Computed values

A sheet of In2SeS (P63mc) (1 layer) was studied in HSE06@PBE (remark: doubtful), where its ionization energy equals 6.7 eV.
The (110) surface of YSc2N3 (I4/mmm) (6.9 Å film) was studied in PBE, where its ionization energy equals 3.1 eV.
A 2D slab of Ti₂N₂ClBr (Pmm2) (2L) was studied in PBE+D3(BJ) (remark: doubtful), where its ionization energy equals 5.7 eV.
Within PBEsol, LiCaN (010) (Pnma) (3.6 Å thick layer) is found to have an ionization energy of 2.4 eV.
The (001) surface of rock-salt YN (Fm-3m) (4.9 Å film) was studied in HSE06@PBE, where its ionization energy equals 3.7 eV.
Within r²SCAN, matlockite-type BaFI (100) (P4/nmm) (11.5 Å thick layer) is found to have an ionization energy of 5.4 eV.
Within LDA, a 2D slab of SnPt₂S₂Se₄ (C2) (2L) is found to have an ionization energy of 5.9 eV.
hexagonal ZnSe (10-10) (6.9 Å thick layer) was studied in WC, where its ionization energy equals 5.7 eV. When ZnSe (phase not stated) is measured, the ionisation energy is 6.82 eV (photothreshold).
Within HSE06@PBE, a 2D slab of As₂Se₃ (C2/m) (2L) is found to have an ionization energy of 5.4 eV.
Within PBEsol, scheelite-type AgO₄I (001) (5.8 Å thick layer) is found to have an ionization energy of 7.0 eV.
A 2D slab of Ga₂TeSe (R3m) (2L) was studied in HSE06@PBE (remark: doubtful), where its ionization energy equals 5.9 eV.
A 2D slab of 3R-MoSe₂ (3L) was studied in rev-vdW-DF2 (remark: doubtful), where its ionization energy equals 5.2 eV.
Within revPBE, Ga₄AlP₅ (11-20) (R3m) (7.6 Å thick layer) is found to have an ionization energy of 5.2 eV.
The (100) surface of Zn5SeTe4 (Imm2) (8.5 Å film) was studied in PBEsol, where its ionization energy equals 5.3 eV.
BaAg₂SnSe₄ (001) (I222) (12.9 Å thick layer) was studied in PBE, where its ionization energy equals 4.8 eV.
A 2D slab of HfZrS₄ (C2/m) (2L) was studied in r2SCAN+D3(BJ), where its ionization energy equals 6.7 eV.